[vdW-DF-C09] IrWO4 (iridium tungsten oxide) [I41md, tetragonal] (remark: doubtful: it includes the strain energy of another functional's geometry): energy of mixing from IrO2 and WO2 in the P42/mnm structure = 25.20 meV/atom